CoPt6Fe5 (Cmmm) was studied in DFT (PBEsol), where its D(E) averaged from about 0.4 eV below to about 0.4 eV above EF equals 0.829 states/eV per atom, its spin polarization around the Fermi energy equals -37.89 % and its largest atomic spin magnetic moment equals 2.923 μ_B.

Within r2SCAN meta-GGA, Ni8CuAu3 (P-6m2) (P = 6 GPa) is found to have a D(E) averaged from about 0.4 eV below to about 0.4 eV above EF of 1.159 states/eV per atom, a spin polarization around the Fermi energy of -68.24 % and a largest atomic spin magnetic moment of 0.681 μ_B.

Within r2SCAN+rVV10, IrAlO4 (I41md) (at 10 GPa) is found to have a D(E) averaged from about 0.4 eV below to about 0.4 eV above EF of 0.283 states/eV per atom.

Sc3As2Se (P63/mmc) (keeping the Sc3As2Te lattice) was studied in r2SCAN meta-GGA, where its D(E) averaged from about 0.4 eV below to about 0.4 eV above EF equals 0.350 states/eV per atom.

Within r2SCAN meta-GGA, ordered Zr5Cu2In0.5Ga0.5 (Cmmm) (P = 10 GPa) is found to have a D(E) averaged from about 0.4 eV below to about 0.4 eV above EF of 0.746 states/eV per atom.

Ir4Pt6Ni2CuAu3 (P1) (at 1.5 GPa) was studied in r2SCAN meta-GGA, where its D(E) averaged from about 0.4 eV below to about 0.4 eV above EF equals 1.065 states/eV per atom.

Within HSE06 hybrid DFT, Al5GaAs5Se (P1) is found to have a D(E) averaged from about 0.4 eV below to about 0.4 eV above EF of 0.243 states/eV per atom.

Within DFT (PBEsol), ScFeSb (P63mc) ((0001)-layered antiferromagnetic order) is found to have a D(E) averaged from about 0.4 eV below to about 0.4 eV above EF of 1.062 states/eV per atom, a largest atomic spin magnetic moment of 0.000 μ_B and an E − EFM (reference started ferromagnetic) of 66.76 meV per Fe atom.